Calculated properties

At the DFT-HSE06 level, the complex formed by an interstitial Na atom and a substitutional Pt impurity in diamond cubic elemental silicon in #227 (charge 0, spin 1/2, about C1 symmetry, nucleus: Si with 3 Si at 2.28 to 2.50 Å, 1 Pt at 2.37 Å and 1 Na at 2.56 Å, 2.37 Å from the atom with the most spin) (remark: the ground state is unsure) shows a net spin within the atom's Voronoi cell of 0.053 electrons, a site-projected net spin of s character (PAW sphere) of 0.003 electrons, a l = 1 component of the spin population in the atom's PAW sphere of 0.012 electrons and an atomic d spin population ρd (PAW sphere) of 0.003 electrons.